Task: estimate the r²SCAN-D4//rev-vdW-DF2 result for solid Y(C12H19N2)3 (C12H19N2 has SMILES CC(C)N=C(C#CC1CC1)[N-]C(C)C) (molecular crystal, space group P-1, 2 formula units per primitive cell, hypothetical packing copied from the Ho analogue, an ordered model of a disordered crystal) (remark: the same calculation in rev-vdW-DF2 missed its lab check on differences between like compounds).
Answer: electronic sublimation energy (no vibrational corrections) 176.4 kJ mol⁻¹, Δ$_{sub}$H at 298 K (approximated by static Δ$_{sub}$E − 2RT) 171.4 kJ mol⁻¹ and D4 vdW part of the vibrationless sublimation energy 127.4 kJ mol⁻¹

Task: estimate the r²SCAN+rVV10//rev-vdW-DF2 result for solid C2F6Te2 (SMILES FC(F)(F)[Te][Te]C(F)(F)F) (molecular crystal, sp. gr. P21/c, Z(primitive) = 4) (remark: the same calculation in rev-vdW-DF2 missed its lab check on differences between like compounds).
Answer: electronic sublimation energy (no vibrational corrections) 76.6 kJ mol⁻¹ and ΔH$_{sub}$(298 K) 72.1 kJ mol⁻¹

Task: estimate the r²SCAN+rVV10//rev-vdW-DF2 result for solid Lu(C10H10F7O2)3(phen) (C10H10F7O2 has SMILES CC(C)(C)C(=O)C=C([O-])C(F)(F)C(F)(F)C(F)(F)F) (molecular crystal, space group P21/c, Z = 4 in the primitive cell, hypothetical structure based on the Dy analogue) (remark: the same calculation in rev-vdW-DF2 missed its lab check on differences between like compounds).
Answer: electronic sublimation energy (no vibrational corrections) 219.4 kJ mol⁻¹ and Δ$_{sub}$H at 298 K (approximated by static Δ$_{sub}$E − 2RT) 214.4 kJ mol⁻¹

Q: What does r²SCAN+rVV10//rev-vdW-DF2 give for solid Mn2(C8H6)(CO)6 (C8H6 has SMILES C1=CC2=CC=CC2=C1) (molecular solid, P$\bar{1}$, 1 f.u. per primitive cell) (remark: the same calculation in rev-vdW-DF2 missed its lab check on differences between like compounds)?
A: The electronic sublimation energy (no vibrational corrections) is 135.5 kJ mol⁻¹ and the ΔH$_{sub}$(298 K) is 129.6 kJ mol⁻¹.

Task: estimate the PBE0-D4//rev-vdW-DF2 result for solid Ti(C12H21Si)2(NH2) (C12H21Si has SMILES Cc1c(C)c([Si](C)(C)C)[c-](C)c1C) (molecular crystal, sp. gr. P$\bar{1}$, Z(primitive) = 2) (remark: the same calculation in rev-vdW-DF2 missed its lab check on differences between like compounds).
Answer: electronic sublimation energy (no vibrational corrections) 124.4 kJ mol⁻¹, Δ$_{sub}$H at 298 K (approximated by static Δ$_{sub}$E − 2RT) 119.4 kJ mol⁻¹ and D4 vdW part of the vibrationless sublimation energy 151.7 kJ mol⁻¹

Task: estimate the r²SCAN-D4//rev-vdW-DF2 result for the sublimation Ga2(C9H14N2)2(Me)2(s) → Ga2(C9H14N2)2(Me)2(g) (C9H14N2 has SMILES CC(C)(C)[N-]Cc1ccc[n-]1) (molecular crystal, space group C2/c, 4 formula units per primitive cell, hypothetical packing copied from the Al analogue) (remark: the same calculation in rev-vdW-DF2 missed its lab check on differences between like compounds).
Answer: electronic sublimation energy (no vibrational corrections) 148.2 kJ mol⁻¹, Δ$_{sub}$H at 298 K (approximated by static Δ$_{sub}$E − 2RT) 143.2 kJ mol⁻¹ and D4 vdW part of the vibrationless sublimation energy 91.1 kJ mol⁻¹

Q: What does PBE0-D4//rev-vdW-DF2 give for solid Fe(C7H3N2)(C5H5) (C7H3N2 has SMILES N#CC1=CC=CC1=C=[N-]) (molecular crystal, sp. gr. P21/m, Z(primitive) = 2) (remark: the same calculation in rev-vdW-DF2 missed its lab check on differences between like compounds)?
A: The electronic sublimation energy (no vibrational corrections) is 108.3 kJ mol⁻¹, the ΔH$_{sub}$(298 K) is 102.6 kJ mol⁻¹ and the D4 vdW part of the vibrationless sublimation energy is 94.8 kJ mol⁻¹.

Q: What does r²SCAN-D4//rev-vdW-DF2 give for solid Cr(C17H23)2 (C17H23 has SMILES CC(C)(C)c1c[c-](C(C)(C)C)c2ccccc12) (molecular crystal, sp. gr. P21/c, Z(primitive) = 4) (remark: the same calculation in rev-vdW-DF2 missed its lab check on differences between like compounds)?
A: The electronic sublimation energy (no vibrational corrections) is 139.7 kJ mol⁻¹, the Δ$_{sub}$H at 298 K (approximated by static Δ$_{sub}$E − 2RT) is 134.7 kJ mol⁻¹ and the D4 vdW part of the vibrationless sublimation energy is 104.7 kJ mol⁻¹.

Q: What does r²SCAN+rVV10//rev-vdW-DF2 give for solid Ba(thd)2(thf)4 (molecular crystal, sp. gr. C2/c, Z(primitive) = 2) (remark: the same calculation in rev-vdW-DF2 missed its lab check on differences between like compounds)?
A: The electronic sublimation energy (no vibrational corrections) is 203.8 kJ mol⁻¹ and the Δ$_{sub}$H at 298 K (approximated by static Δ$_{sub}$E − 2RT) is 198.8 kJ mol⁻¹.

Task: estimate the PBE0-D4//rev-vdW-DF2 result for solid Re(C6H5O)(CO)3 (C6H5O has SMILES [O-]C=C1C=CC=C1) (molecular crystal, sp. gr. P21/c, Z(primitive) = 4) (remark: the same calculation in rev-vdW-DF2 missed its lab check on differences between like compounds).
Answer: electronic sublimation energy (no vibrational corrections) 103.9 kJ mol⁻¹, ΔH$_{sub}$(298 K) 97.9 kJ mol⁻¹ and D4 vdW part of the vibrationless sublimation energy 89.1 kJ mol⁻¹